Computed values

Formula, Symmetry, Case, Method, Result
LiCu2PSe4, Pmn2_1, -, HSE, computed band gap 1.8 eV
Ag8Hf4SbO4(PO4)7, P1, -, r²SCANh, magnetic moment 0.0 μB/atom
CsAg, R-3m, -, r²SCAN+rVV10, ρ_calc 3.98 g/cm^3; decomposition energy (negative if stable) 69 meV atom⁻¹; cohesive energy 1.90 eV atom⁻¹; DOS at E_F 0.25 per eV per atom
ScBe2, P6/mmm, without spin polarization, r²SCAN+rVV10, ρ_calc 2.54 g/cm^3; cohesive energy 4.05 eV atom⁻¹; DOS at E_F 0.477 per eV per atom